Calculated properties

Within RPBE//rev-vdW-DF2, the reaction TiCp2* → Ti(Cp)* + (Cp)* on Al-terminated Al3Ti(110) (remark: this method puts whole depositions too far uphill; a bond is so stretched that an adsorbate may be little more than its pieces) is found to have a ΔE of reaction with adsorbates at infinite separation of -0.77 eV. Within RPBE//r2SCAN+rVV10, the reaction pyrrole → C4H4N* + H* (by C-H scission) on clean molybdenum (110) surface (1.12 nm² supercell) (remark: not checked against measurements) is found to have an energy change of reaction from isolated reactants to adsorbed products of -1.00 eV. Within RPBE//rev-vdW-DF2, the reaction (Cp)* → cyclo[CCHCHCHCH]* + H* on Si-terminated C49-TiSi2(021) (axes a < c < b) (remark: not checked against measurements) is found to have a ΔE of reaction with adsorbates at infinite separation of 0.19 eV. Within r2SCAN+rVV10//rev-vdW-DF2, the reaction cyclo[C(CH2CH3)CH2CH2CH2CH]* → cyclo[C(CH2CH3)CH2CH2CHCH]* + H* on Ir(211) (remark: not checked against measurements) is found to have a ΔE of reaction with adsorbates at infinite separation of -0.73 eV. Within optB88-vdW//rev-vdW-DF2, the reaction WH2Cp2* → WH2(cyclo[CCHCHCHCH])(Cp)* + H* on W(110) (remark: this method puts whole depositions too far uphill) is found to have a ΔE of reaction with adsorbates at infinite separation of -0.81 eV. Within optB88-vdW//rev-vdW-DF2, the CH₃CO_ads → CH₃C_ads + O_ads step on the Ru/Si-terminated surface of CsCl-type RuSi(110) (remark: not checked against measurements) is found to have a ΔE of reaction with adsorbates at infinite separation of -0.23 eV. Within r2SCAN+rVV10, the reaction O-Hf(MeCp)2(OMe)* → O-HfH(MeCp)2* + H2C=O (β-hydride elimination; following O-H* + Hf(MeCp)2Me(OMe) → O-Hf(MeCp)2(OMe)* + CH4; the grafted Hf is bonded to one O of the surface) on OH-terminated α-cristobalite SiO₂(101), 4.9 single SiOH/nm² (1.63 nm² surface cell) (remark: not checked against measurements) is found to have an energy of reaction to the separated products of 2.66 eV, an energy change of reaction up to the adsorbed products of 2.41 eV and a desorption energy of the gaseous product of 0.25 eV. Within rev-vdW-DF2, dissociation of adsorbed O₂ into 2 adsorbed O atoms on Co/Si-terminated CoSi₂(110) (remark: not checked against measurements) is found to have a ΔE of reaction with adsorbates at infinite separation of -4.40 eV. Within optB88-vdW//rev-vdW-DF2, the reaction SiCl2(CH3)2* → SiCl2CH3* + CH3* on Ru(0001) (remark: not checked against measurements) is found to have a ΔE of reaction with adsorbates at infinite separation of -1.17 eV. Within RPBE//rev-vdW-DF2, the reaction HI* + O* → OH* + I* on Si-terminated tetragonal MoSi₂(112) (remark: not checked against measurements) is found to have a ΔE of reaction with adsorbates at infinite separation of -1.97 eV. Within r2SCAN+rVV10, the reaction Si-CH3 + H2 → Si-H + CH4 of one molecule with one Si-CH3 bond in amorphous Si₄₀C₄₄H₆₀ (SiC:H, [H] = 42 at.%) (at one typical 1.88 Å bond of the attacked SiC4 unit, leaving-group C attached to 3 H and 1 Si, its other bonds at 109°, 112° and 113° to this one) (remark: this method missed its lab check on reaction energies; the glass is a bond-switching model) is found to have an energy of reaction (referenced to the free gas and pristine glass, with the byproduct desorbed to the gas phase, negative when favorable) of -0.11 eV. The ligand transfer O* + NbF5 → O-NbF4* + F*, which hands F to a top Mg atom (originally bonded to 5 O) on clean MgO(100) surface (1.41 nm² surface cell) was studied in r2SCAN+rVV10 (remark: not checked against measurements; other bonds change too), where its ΔE (separated reactants → product, best site) equals -4.08 eV. the decomposition SiClF* → SiF* + Cl* over Si-terminated PtSi(011), indexed with b < a < c was studied in optB88-vdW//rev-vdW-DF2 (remark: not checked against measurements), where its ΔE of reaction with adsorbates at infinite separation equals -0.33 eV. Within r2SCAN+rVV10//rev-vdW-DF2, CHCHCHCHCHC* → CHCHCH* + CHCHC* on N/Ti-terminated TiN(100) (remark: not checked against measurements) is found to have a ΔE of reaction with adsorbates at infinite separation of 1.22 eV. The reaction Cl* + H* → HCl(g) (recombinative desorption) at the two atoms of the upper terrace's last dimer (Si-Cl and Si-H) on stepped silicon (001)-(2×1) surface, rebonded SB edge structure, all other surface sites capped by H (4.73 nm² surface cell) was studied in rev-vdW-DF2//r2SCAN+rVV10 (remark: not checked against measurements; a bare dimer is flat rather than buckled in some state), where its energy of reaction to the separated products equals 2.74 eV, its energy change of reaction up to the adsorbed products equals 2.46 eV and its desorption energy of the gaseous product equals 0.28 eV. The reaction Mo(C6H6)2 → Mo(C6H6)* + C6H6 at a full inhibitor layer of (dimethylamino)trimethylsilane (bound by SiMe3(NMe2) + H* → SiC3H9* + C2H7N; 2.7 per nm²), less one molecule per cell, on OH-terminated amorphous Al₂O₃ (7.2 OH nm⁻²) (1.11 nm² supercell) was studied in optB88-vdW//r2SCAN+rVV10 (remark: not checked against measurements; a structure isn't fully relaxed; one patch of a glass that a learned potential made; the slab has a lower form), where its overall reaction energy, separated reactants to separated products equals 1.14 eV. Within ωB97M-V//r2SCAN+rVV10, the reaction Ru(tmm)(CO)3 → Ru(tmm)(CO)2* + CO (Ru(tmm)(CO)3 = tricarbonyl(trimethylenemethane)ruthenium) at a full inhibitor layer of benzoic acid (bound by PhCOOH + NH2* → C7H5O2* + NH3; 4.3 per nm²), less one molecule per cell, on amorphous Si₃N₄ surface with 4.3 NH₂ nm⁻² and 4.3 NH nm⁻² (1.16 nm² supercell) (remark: not checked against measurements; its edge-sharing tetrahedra may be unusually reactive; one patch of a glass that a learned potential made; the slab has a lower form) is found to have an energy change of reaction from isolated reactants to adsorbed products of 1.15 eV and an overall reaction energy, separated reactants to separated products of 1.32 eV. Within r2SCAN+rVV10, the reaction [C4H9S]* + HfCl4 → Cl* + [C4H9S]HfCl3 at a full inhibitor layer of butanethiol (bound by BuSH → C4H9S* + ½ H2; 6.1 per nm²), less one molecule per cell, on clean copper (111) surface (1.48 nm² supercell) (remark: not checked against measurements; the separated products may be too high) is found to have an overall reaction energy, separated reactants to separated products of 0.91 eV. BHCl₂* → BHCl* + Cl* on Co(0001) was studied in r2SCAN+rVV10//rev-vdW-DF2 (remark: not checked against measurements), where its ΔE of reaction with adsorbates at infinite separation equals -0.49 eV. the surface reaction SiCl₃OCH(CH₂N(CH₃)₂)(CH₃)(ads) → dmap(ads) + SiCl₃(ads) on NiSi₂(111) (Si termination) (dmap: 1-dimethylamino-2-propoxide) was studied in r2SCAN+rVV10//rev-vdW-DF2 (remark: not checked against measurements), where its ΔE of reaction with adsorbates at infinite separation equals -0.78 eV. Within optB88-vdW//rev-vdW-DF2, Ni(TMEDA)Cl₂* conversion to Ni(TMEDA)Cl* by reaction with Al(C₂H₅)₃* (by-product Al(C₂H₅)₃Cl*) on the Al/Ni-terminated NiAl(110) slab (tmeda: tetramethylethylenediamine) (remark: this method puts whole depositions too far uphill) is found to have a ΔE of reaction with adsorbates at infinite separation of -0.85 eV. *CH₃N(C)CH₂ + *O → *CH₃N(C)CH + *OH on Ni(111) was studied in rev-vdW-DF2 (remark: not checked against measurements), where its ΔE of reaction with adsorbates at infinite separation equals 0.32 eV. Within r2SCAN+rVV10//rev-vdW-DF2, fluorine loss from adsorbed SiClF (SiClF* → SiCl* + F*) on the Ni/Si-terminated NiSi(010) slab with bulk axes b < a < c (remark: not checked against measurements) is found to have a ΔE of reaction with adsorbates at infinite separation of -0.28 eV. The reaction P=O + HF → P(F)-OH of one molecule with one P=O bond in P-doped silica glass (PSG, atomic P/Si = 1/8, Si₃₂P₄O₇₄ supercell) (on average for 3 bonds taken as representative) was studied in r2SCAN on r2SCAN+rVV10 geometries (remark: the same calculation in r2SCAN+rVV10 missed its lab check on reaction energies; the glass is a bond-switching model), where its net reaction energy E_rxn (reference: molecule in vacuum and empty glass matrix, negative values favorable) equals 0.13 eV. Within rev-vdW-DF2, the reaction Ta(CH3)(NH3)Cl2* → Ta(NH3)Cl2* + CH3* on N-terminated ε-TaN(10-11) (remark: this method puts whole depositions too far uphill) is found to have a ΔE of reaction with adsorbates at infinite separation of -0.44 eV. the reaction CH2CHC* → CHCHC* + H* on Si-terminated ZrSi2(021) (axes c < a < b) was studied in r2SCAN+rVV10//rev-vdW-DF2 (remark: not checked against measurements), where its ΔE of reaction with adsorbates at infinite separation equals -0.59 eV. the reaction Mo((CH3)3CNH)((CH3)3CN)(NH)* + H* → Mo((CH3)3CN)(NH)* + (CH3)3CNH2* on Mo/N-terminated β-Mo2N(001) was studied in optB88-vdW//rev-vdW-DF2 (remark: this method puts whole depositions too far uphill; the program warned about an electronic state), where its ΔE of reaction with adsorbates at infinite separation equals 0.21 eV. The reaction H* + H* → H2(g) (recombinative desorption) at two neighbouring top atoms (Sc-H and Ga-H) on H-covered GaN(0001) (H on three top atoms in four, 1.05 nm² cell) was studied in HSE06-D3(BJ)//r2SCAN+rVV10 (remark: not checked against measurements), where its energy of reaction to the separated products equals 1.23 eV, its energy change of reaction up to the adsorbed products equals 0.93 eV and its desorption energy of the gaseous product equals 0.30 eV. The reaction [C6H6N]* + HfCl4 → Cl* + [C6H6N]HfCl3 at a full inhibitor layer of aniline (bound by aniline + OH* → C6H6N* + H2O; 4.3 per nm²), less one molecule per cell, on OH-terminated amorphous InGaZnO₄ (6.9 OH nm⁻²) (1.16 nm² supercell) was studied in optB88-vdW//r2SCAN+rVV10 (remark: not checked against measurements; one patch of a glass that a learned potential made; the separated products may be too high; the slab has a lower form), where its overall reaction energy, separated reactants to separated products equals 0.63 eV. the reaction CH3CH2NHCH3* → CH3CHNHCH3* + H* on Rh(111) was studied in RPBE//rev-vdW-DF2 (remark: not checked against measurements), where its ΔE of reaction with adsorbates at infinite separation equals -0.04 eV. Within r2SCAN+rVV10, the reaction O-H* + HfCl4 → O-HfCl3* + HCl at a full inhibitor layer of butylphosphonic acid (bound by BuPO3H2 + OH* → PC4H10O3* + H2O; 4.5 per nm²), less one molecule per cell, on hydroxylated monoclinic ZrO2(-111), with 4.5 bridging OH per nm² (1.33 nm² cell) (remark: not checked against measurements; other bonds change too; the reference layer relaxed to a lower form) is found to have an energy change of reaction from isolated reactants to adsorbed products of -0.07 eV. Within optB88-vdW//rev-vdW-DF2, the reaction Al(N(CH3)2)(C2H5)2* → Al(N(CH3)2)(C2H5)* + C2H5* on Al/Sc-terminated Al3Sc(111) (remark: this method puts whole depositions too far uphill) is found to have a ΔE of reaction with adsorbates at infinite separation of -0.07 eV.